formula  space group  case  theory  remark  surface energy σ [J m-2]
ilmenite-type ZnSnO3  R-3  (10-11) surface, 17.5 Å film  vdW-DF-C09  doubtful: it includes the strain energy of another functional's geometry  2.08
NiWO4 (nickel tungsten oxide)  P2/c, no. 13  (110) surface, 3.5 Å thin film  PBEsol  not the ground state  0.81
Ba2PdSr3  Immm, no. 71  (100) surface, 8.8 Å thin film  PBEsol  -  0.49
GeSc2  P4/nmm, no. 129  (101) surface, 10.6 Å thin film  r2SCAN+rVV10  -  1.81
SSc5Se4  I4/m, no. 87  (100) surface, 8.5 Å thin film  HSE06  doubtful: it includes the strain energy of another functional's geometry  0.77
Al3As5In2  Cm, no. 8  (010) surface, 8.3 Å thin film  PBEsol  -  0.67
S2Sc6SeTe3  C2/m, no. 12  (010) surface, 11.6 Å thin film  r2SCAN+SOC  doubtful: it includes the strain energy of another functional's geometry  0.99
CaMg5Cu2  Immm  (010) surface, 12.3 Å film  r2SCAN-L  doubtful: it includes the strain energy of another functional's geometry  0.80
Ag6Al  R-3, no. 148  (11-20) surface, 3.8 Å thin film  r2SCAN+SOC  doubtful: it includes the strain energy of another functional's geometry  1.08
TcP3  Pnma  (010) surface, 7.7 Å film  PBEsol  -  1.72
CoNiTa  I4mm, no. 107  (100) surface, 6.2 Å thin film  PET-OMat-S (machine-learned potential)  -  2.63
IrScTi  Pnma, no. 62  (001) surface, 7.7 Å thin film  HSE12s  doubtful: it includes the strain energy of another functional's geometry  1.83
TaW3  Immm, no. 71  (010) surface, 9.0 Å thin film  WC  doubtful: it includes the strain energy of another functional's geometry  3.35
Al3In2P5  R3m, no. 160  (11-20) surface, 4.0 Å thin film  r2SCAN  -  0.68
BiLaO2Te  I4mm, no. 107  (100) surface, 6.1 Å thin film  BEEF-vdW  doubtful: it includes the strain energy of another functional's geometry  0.82
Br6Fr2KY  Fm-3m, no. 225  (110) surface, 16.5 Å thin film  PBEsol  -  0.11